First-principles data

We ran PET-MAD, by classical dynamics at 300 K on Rh3Ni3TiB3 [P63mc] (temperature: 1600) and found that its linear CTE at 300 K (MD, universal potential) is 10.7 ×10⁻⁶ K⁻¹.